Simulation summary

rev-vdW-DF2 gives Ga5Al3Te3Se5 (space group P3m1) (+1.2% shear strain between [11-20] and [1-100]) an orientationally averaged effective hole mass (harmonic average) of 0.285 m₀, a total energy per atom referenced to zero strain of 0.365 meV atom⁻¹ and a shear component of the stress tensor of 0.363 GPa. PET-MAD-S 1.6 (machine-learned potential) gives InAl2C (space group P63/mmc, No. 194) a mean atomic volume of 14.6 A^3/atom. HSE06+D3(BJ) predicts that Se (space group P21, No. 4) has a me* of 0.62 m₀. DFT (LDA) predicts that ScCoCuSn (space group F-43m, No. 216) has a DOS within ~0.2 eV of EF of 0.746 states/eV per atom and a mean carrier speed at the Fermi energy of 3.310 10⁵ m/s. DFT-r2SCAN gives ordered In0.8Al0.2Sb (space group Cm, No. 8) a me* of 0.03 m₀. LAK predicts that Ni4Mo3WO16 (space group C2) has a maximum spin magnetic moment on a single atom of 1.671 μ_B. DFT-PBEsol gives IrCo2 (space group P-3m1, No. 164) (+0.8% (0001) biaxial strain) a unit-cell parameter a of 2.618 angstrom, a cell parameter along the c axis of 6.106 angstrom, a theoretical density of 14.20 g/cm³, a ⟨dNN⟩ of 2.484 angstrom, a shortest Ir–X distance (X in the first shell) of 2.588 angstrom and a maximum first-shell Ir–neighbour separation r_max of 2.618 angstrom. EAM (force field) predicts that Pt2Pd3Cu (space group P4/mmm, No. 123) (uniaxial strain ε = +0.8% along [100]) has a mean atomic volume of 14.3 A^3/atom. MACE-MPA-0 (machine-learned potential) gives Pb3Be2S5 (space group I4/mmm, No. 139) (remark: doubtful: it relaxed to a cell whose proportions differ from the given one's by over 8%; without LO-TO splitting) a highest optical phonon frequency at Γ of 759 1/cm. DFT-PBEsol predicts that La2AsBi (space group P4/mmm, No. 123) (using the Y2AsBi cell parameters) has a DOS within ~0.2 eV of EF of 0.138 states/eV per atom, a modulus of rigidity (Hill average) of 43.13 GPa, a Hill Young's modulus EH of 114.9 GPa, a C11 of 173.6 GPa, a C12 of 140.2 GPa and a C13 of 27.97 GPa. DFT-HSE06 gives Rb2SnH5F (space group I4mm) (+2.25% uniaxial strain along [100]) (remark: doubtful: two programs disagree under PBEsol) a shortest F–X distance (X in the first shell) of 2.174 angstrom and a maximum first-shell F–neighbour separation r_max of 2.174 angstrom. DFT-PBEsol gives SrGa2 (space group P6/mmm, No. 191) a bulk modulus B0 of 47 GPa. DFT-r2SCAN gives Ti2CoAl3 (space group Cmmm) (remark: doubtful) an E_form of -0.41 eV atom⁻¹. PET-OMAD-S (machine-learned potential) gives LiCuAlGaSe4 (space group C2, No. 5) a mean atomic volume of 21.9 A^3/atom. BEEF-vdW predicts that TiRu2Ni (space group P4/mmm, No. 123) (remark: without LO-TO splitting) has a highest optical phonon frequency at Γ of 245 1/cm. DFT-PBEsol gives Cd3Mg2Se4Te (space group R3m) a lowest optical phonon frequency at Γ (imaginary shown as negative) of 23.00 1/cm.